Computed values

- monoclinic Cu2La2O5 [#12], (100) slab, 12.2 Å thick layer: r2SCAN D(E) averaged from about 0.2 eV below to about 0.2 eV above EF 0.264 states/eV per atom
- Hf2Ir [I4/mmm], (100) surface, 6.5 Å film: SG4 D(E) averaged from about 0.2 eV below to about 0.2 eV above EF 1.045 states/eV per atom
- tetragonal RhMo2V3 [#123]: SG4 D(E) averaged from about 0.2 eV below to about 0.2 eV above EF 0.846 states/eV per atom
- MgLaCu2 [P63/mmc]: r2SCAN+SOC D(E) averaged from about 0.2 eV below to about 0.2 eV above EF 0.714 states/eV per atom
- tetragonal BiIn3Te4 [#139], (100) slab, 12.5 Å thick layer: HISS (remark: doubtful) D(E) averaged from about 0.2 eV below to about 0.2 eV above EF 0.375 states/eV per atom
- Pd2V, (100)-oriented film, ≈12 Å thick, Pd → Ni substitution at the outermost Pd sites: r2SCAN D(E) averaged from about 0.2 eV below to about 0.2 eV above EF 0.939 states/eV per atom
- RhLa2, (11-20)-oriented film, ≈8 Å thick, La → Y substitution at the outermost La sites: r2SCAN D(E) averaged from about 0.2 eV below to about 0.2 eV above EF 1.102 states/eV per atom
- Y5Te, (110)-oriented film, ≈13 Å thick, Y → Sc substitution at the outermost Y sites: HSE06 D(E) averaged from about 0.2 eV below to about 0.2 eV above EF 0.994 states/eV per atom
- monoclinic Al5Ni4Ru [#12], (100) slab, 5.9 Å thick layer: PBEsol D(E) averaged from about 0.2 eV below to about 0.2 eV above EF 0.495 states/eV per atom
- L12 Ni3Mn, (311) slab, 6.3 Å thick layer: PBEsol D(E) averaged from about 0.2 eV below to about 0.2 eV above EF 1.327 states/eV per atom, electron spin polarization in an energy window around EF -22.08 %, highest spin magnetic moment among all atomic sites 3.742 μ_B
- cubic AgPdZrMg [#216], (110) slab, 4.6 Å thick layer: r2SCAN D(E) averaged from about 0.2 eV below to about 0.2 eV above EF 0.908 states/eV per atom
- tetragonal NiCaSb2 [#129], (100) slab, 6.5 Å thick layer: PBEsol D(E) averaged from about 0.2 eV below to about 0.2 eV above EF 0.723 states/eV per atom
- tetragonal ZrPdAs2 [#129], (101) slab, 14.2 Å thick layer: MS-PBEl D(E) averaged from about 0.2 eV below to about 0.2 eV above EF 0.487 states/eV per atom
- tetragonal Bi2CoLa4 [#139], (100) slab, 7.4 Å thick layer: SOGGA D(E) averaged from about 0.2 eV below to about 0.2 eV above EF 1.074 states/eV per atom
- Sr6MgAg [I4/mmm], (100) surface, 8.6 Å film: PBEsol D(E) averaged from about 0.2 eV below to about 0.2 eV above EF 1.147 states/eV per atom
- La2Rh2Au [P4/mbm], (100) surface, 7.4 Å film: N12 D(E) averaged from about 0.2 eV below to about 0.2 eV above EF 0.656 states/eV per atom
- tetragonal Al4Cu5 [#139]: HSE06 D(E) averaged from about 0.2 eV below to about 0.2 eV above EF 0.221 states/eV per atom
- tetragonal TaHfC2 [#129], (110) slab, 4.5 Å thick layer: r2SCAN+SOC D(E) averaged from about 0.2 eV below to about 0.2 eV above EF 0.302 states/eV per atom
- Cu5Pd6Ge, (010)-oriented film, around 13 Å in thickness, indices relative to the ordered structure's axes, outermost Cu exchanged for Ni: r2SCAN D(E) averaged from about 0.2 eV below to about 0.2 eV above EF 0.569 states/eV per atom, electron spin polarization in an energy window around EF -46.51 %, highest spin magnetic moment among all atomic sites 1.069 μ_B
- orthorhombic Ti2As [#62], (001) slab, 4.1 Å thick layer: r2SCAN+SOC D(E) averaged from about 0.2 eV below to about 0.2 eV above EF 1.234 states/eV per atom
- Na [Im-3m]: PBEsol D(E) averaged from about 0.2 eV below to about 0.2 eV above EF 0.457 states/eV per atom, avg. Fermi velocity vF 10.70 10⁵ m/s
- tetragonal Cu2NiMn [#119]: OFR2 D(E) averaged from about 0.2 eV below to about 0.2 eV above EF 0.409 states/eV per atom, avg. Fermi velocity vF 5.588 10⁵ m/s, electron spin polarization in an energy window around EF -9.62 %, highest spin magnetic moment among all atomic sites 3.587 μ_B
- rhombohedral Ti2NAs [#160]: HSE06 D(E) averaged from about 0.2 eV below to about 0.2 eV above EF 0.144 states/eV per atom
- trigonal CoLa2Ba [#164], (11-20) slab, 10.1 Å thick layer: r2SCAN D(E) averaged from about 0.2 eV below to about 0.2 eV above EF 1.286 states/eV per atom
- ZrVSnSe6 [Cm]: N12 D(E) averaged from about 0.2 eV below to about 0.2 eV above EF 0.512 states/eV per atom, electron spin polarization in an energy window around EF 53.62 %, highest spin magnetic moment among all atomic sites 1.036 μ_B
- RhPt3In [Cmcm], (001) surface, 7.9 Å film: OFR2 D(E) averaged from about 0.2 eV below to about 0.2 eV above EF 1.108 states/eV per atom
- rhombohedral PtBa2Si [#160], (11-20) slab, 4.3 Å thick layer: r2SCAN (remark: doubtful) D(E) averaged from about 0.2 eV below to about 0.2 eV above EF 0.888 states/eV per atom
- tetragonal TiWTa2C4 [#119]: r2SCAN+SOC D(E) averaged from about 0.2 eV below to about 0.2 eV above EF 0.340 states/eV per atom
- rhombohedral InCu2Ba [#166], (11-20) slab, 4.5 Å thick layer: HISS+SOC D(E) averaged from about 0.2 eV below to about 0.2 eV above EF 0.744 states/eV per atom
- monoclinic Cu5Au2Pd4 [#12], (100) slab, 12.8 Å thick layer: r2SCAN+SOC (remark: doubtful) D(E) averaged from about 0.2 eV below to about 0.2 eV above EF 0.361 states/eV per atom
- cubic AlCuRh2 [#225], (110) slab, 4.2 Å thick layer: r2SCAN+D3(BJ) (remark: doubtful) D(E) averaged from about 0.2 eV below to about 0.2 eV above EF 0.986 states/eV per atom
- Li, (0001)-oriented film, ≈15 Å thick, Li → Mg substitution at the outermost Li sites: r2SCAN+SOC D(E) averaged from about 0.2 eV below to about 0.2 eV above EF 0.487 states/eV per atom